rhombohedral Co3PtAl4 (space group R3, #146) | PET-OMat-S (machine-learned potential) | VRH shear modulus G 71.16 GPa | Hill-averaged Young's modulus 186.2 GPa | maximum zone-centre vibrational frequency of the computational cell 394.0 cm^-1 | mixing energy relative to PtAl and CoAl in the P213 structure 7.129 meV/atom | Poisson's ratio (Voigt–Reuss–Hill average) 0.308 | longitudinal sound velocity v_l (polycrystalline) 5.758 km s⁻¹
NiPt (space group I41/amd), (001) surface, 5.7 Å film | MEAM (force field) | surface energy σ 2.14 J m⁻²
orthorhombic Sn11PbSi2O16 (space group Pmm2, #25) | LC-ωPBE | computed maximum bandgap in the neighbourhood of the Fermi energy 6.635 eV | computed energy of the lowest unoccupied state relative to the highest occupied state 6.635 eV
hexagonal Sc3RuGa2Al3(10-10) slab (space group P-62m, #189), 22.9 Å film | DFT-HSE06 | computed bandgap energy 0.00 eV
tetragonal YSc2Pd3(110) slab (space group P4/mmm, #123), 7.1 Å film | HSEsol (remark: doubtful: it includes the strain energy of another functional's geometry) | surface energy σ 1.26 J m⁻²
orthorhombic Ti6WIr5 (space group Cmmm, #65), neutral missing Ir atom (site 2 of 3), 36-atom cell, from the pure elements | r²SCAN+SOC (remark: doubtful: it includes the strain energy of another functional's geometry) | formation energy E_f 2.36 eV
orthorhombic Ca2Al3 (space group Fdd2, #43) | PET-MAD-S 1.6 (machine-learned potential) (remark: without LO-TO splitting) | highest phonon wavenumber at q = 0 (without LO–TO splitting) 357 cm^-1
ilmenite-type CuVO3 (space group R-3), Zr substituting for Cu, 1 in 8 | DFT-r2SCAN | lattice parameter a 4.980 Å | c-axis length 14.10 Å | average distance from the dopant site to its 6 nearest neighbors 2.104 Å | change in cell volume per atom 2.376 %
orthorhombic Ti5C2N3 (space group Immm, #71) | PET-MAD-S 1.6 (machine-learned potential) | formation enthalpy -1.65 eV atom⁻¹
rhombohedral Ba2SrZn2Ga2 (space group R-3m, #166) | PET-OMat-S (machine-learned potential) | elastic constant C11 24.82 GPa | elastic constant C12 -2.74 GPa | elastic constant C13 0.17 GPa | elastic constant C33 0.42 GPa | elastic constant C44 0.07 GPa
tetragonal BeCdSe2 (space group I-42d, #122), neutral missing Cd atom, 32-atom cell | DFT-r2SCAN | cell spin magnetic moment 2 μB | maximum local spin moment 0.294 μB
orthorhombic Ag5Cu4(010) slab (space group Fmm2, #42), 11.8 Å film | r²SCAN+SOC (remark: doubtful: it includes the strain energy of another functional's geometry) | surface energy σ 1.10 J m⁻²
triclinic TaMo3S4Se4 (space group P1, #1) | rVV10 | D(E) averaged from about 0.4 eV below to about 0.4 eV above E_F 0.324 states/eV per atom
rhombohedral RhCo4 (space group R-3m, #166) | DFT-PBEsol | mean atomic volume 11.3 A^3/atom
orthorhombic CuAlSeTe (space group I212121, #24), neutral missing Se atom, 32-atom cell, from the pure elements | r²SCAN+SOC (remark: doubtful: it includes the strain energy of another functional's geometry) | formation energy E_f 3.35 eV
Ti6MoCo5 (space group C2/m), Ir substituting for Co (site 2 of 3), 1 in 15 | DFT-r2SCAN | spin polarization around the Fermi energy 55.12 % | maximum local spin moment 1.366 μB
orthorhombic Fe2CoNi3(100) slab (space group Cmmm, #65), 6.9 Å film | DFT-PBEsol | workfunction 4.74 eV
monoclinic Hg7Se2Te5 (space group Cm, #8) | DFT-PBEsol | formation enthalpy -0.16 eV atom⁻¹
trigonal Hf3Ta2S3Se7 (space group P3m1, #156) | vdW-DF2 | D(E) averaged from about 0.4 eV below to about 0.4 eV above E_F 0.338 states/eV per atom
tetragonal ordered PbSe0.8Te0.2(100) slab (space group I4/mmm, #139), 8.7 Å film | BEEF-vdW | E_vac − E_CBM 3.94 eV
rhombohedral InGaZnO4 (indium gallium zinc oxide) (space group R3m, #160), Nb replacing Ga, 1 in 4 | DFT-r2SCAN (remark: doubtful: the moment doesn't fit the electron count, so bands are partly filled on this k-mesh) | cell spin magnetic moment 1.306 μB | maximum local spin moment 0.655 μB
rhombohedral LuY2Fe6Co3 (space group R-3m, #166) | SevenNet-0 (machine-learned potential) | formation enthalpy -0.17 eV atom⁻¹
tetragonal YZnNiGe2 (space group I-4m2, #119) | SevenNet-l3i5 (machine-learned potential) | mean atomic volume 17.3 A^3/atom
tetragonal Sr2Pd5P2 (space group P4/mmm, #123), La replacing Sr (16-fold site), 1 in 8 | optPBE-vdW | D(E) averaged from about 0.4 eV below to about 0.4 eV above E_F 0.361 states/eV per atom
tetragonal NaAgIn2Te4 (space group I-42m, #121) | DFT-r2SCAN | formation enthalpy -0.53 eV atom⁻¹
tetragonal CrFe2Al(110) slab (space group P4/mmm, #123), 7.8 Å film | PBEsol+DMFT | maximum long-time d-shell magnetic moment in the paramagnetic phase 0.828 μB | largest instantaneous d-shell moment m_inst 2.257 μB | QP mass enhancement 1.708
orthorhombic NaScP2S6 (space group Fdd2, #43), Zr replacing Sc, 1 in 4 | DFT-r2SCAN | lattice parameter a 8.242 Å | lattice parameter b 11.27 Å | c-axis length 21.88 Å | average distance from the dopant site to its 6 nearest neighbors 2.621 Å | change in cell volume per atom 0.120 %
tetragonal V8Ru(110) slab (space group I4/mmm, #139), 12.6 Å film | DFT-HSE06 | D(E) averaged from about 0.2 eV below to about 0.2 eV above E_F 0.857 states/eV per atom
cubic MgPt7 (space group Fm-3m, #225), Cu replacing Pt (next to 12 Pt), 1 in 28 | r²SCAN+SOC (remark: doubtful: it includes the strain energy of another functional's geometry) | ΔE_sub 0.00 eV
rhombohedral PtPdAgB(11-20) slab (space group R3m, #160), 9.2 Å film | DFT-HSE06 | workfunction 4.51 eV
tetragonal Hf2Nb2Zn(101) slab (space group I4/mmm, #139), 9.8 Å film | DFT-r2SCAN | workfunction 3.39 eV
monoclinic WMo2S3Te3 (space group Cm, #8) | r²SCAN+rVV10 | orientationally averaged effective hole mass (harmonic average) 0.932 mₑ